Calculated properties

Within optB86b-vdW+SOC, Co<sub>3</sub>Ni in P6<sub>3</sub>/mmc, #194 (at 8 GPa) is found to have a density of states within about 0.2 eV of the Fermi level of 0.660 states/eV per atom, a largest spin moment on one atom of 1.579 μB and a largest orbital moment on one atom, in size of 0.063 μB.

Within WC, IrCo<sub>5</sub> in P-62m, #189 is found to have a density of states within about 0.2 eV of the Fermi level of 1.178 states/eV per atom, a spin polarisation near the Fermi level of -15.02 % and a largest spin moment on one atom of 1.727 μB.

Within LDA, Ni<sub>2</sub>AgCu<sub>5</sub> in Pmm2, #25 is found to have a density of states within about 0.2 eV of the Fermi level of 0.499 states/eV per atom.

ZrPdGe2 in P4/nmm was studied in LDA, where its density of states within about 0.2 eV of the Fermi level equals 0.577 states/eV per atom.